Computed values

Compound, System, Method, Remark, Result
a free-standing (111) film of 8 cation layers cut from monoclinic (P21/c) ZrO2, bare, one-shot HSE06 on r²SCAN+rVV10 orbitals and geometries, not checked against measurements; the k-mesh can miss a band edge, "two-surface average ionization energy (IE) 7.86 eV; depth of the conduction band minimum below the vacuum level, averaged over both faces 2.58 eV; calculated band gap (counting any surface states) 5.28 eV"
polar o-phase (Pca21) HfO2 (010) film with 2 layers of metal ions and vacuum on both sides, "polar c axis, coverage of 2 H2O per 26 Å² on each face", r²SCAN+rVV10, the same calculation in HSE06 missed its lab check; sensitive to the arrangement of H; the k-mesh can miss a band edge, ionisation energy from the bulk band edge (mean of both faces) 7.04 eV
unsupported 6-cation-layer Hf0.5Zr0.5O2 (110) slab cleaved from the tetragonal P42/nmc phase, "indexing cell: 3.6 × 3.6 × 5.2 Å, cation order: alternating Hf/Zr planes, H2O coverage: 1 per 26 Å² cell on each face", one-shot HSE06 on r²SCAN+rVV10 orbitals and geometries, this method missed its lab check; it may have no barrier to the lower form; sensitive to the arrangement of H; only metastable; the k-mesh can miss a band edge, ionisation energy from the bulk band edge (mean of both faces) 7.90 eV